N2O* → NO* + N* on Cu(111) was studied in RPBE//rev-vdW-DF2 (remark: not checked against measurements), where its ΔEr (each adsorbed species calculated separately) equals 1.51 eV.

Within optB88-vdW//rev-vdW-DF2, the elementary step MoO2(NH2)* → MoO(NH)(OH)* on β-Mo2N(001) with Mo/N termination (remark: this method puts whole depositions too far uphill) is found to have a ΔEr (each adsorbed species calculated separately) of 0.71 eV.

the reaction Hdmap* → dmap* + H* on Ni-terminated δ-Ni2Si(100) (axes b < a < c) (Hdmap: 1-dimethylamino-2-propanol, dmap: 1-dimethylamino-2-propoxide) was studied in optB88-vdW//rev-vdW-DF2 (remark: not checked against measurements), where its ΔEr (each adsorbed species calculated separately) equals -0.37 eV.

Within optB88-vdW//rev-vdW-DF2, surface decomposition of SiClOH* to SiOH* + Cl* on the Si termination of Mo5Si3(110) (remark: not checked against measurements) is found to have a ΔEr (each adsorbed species calculated separately) of -0.29 eV.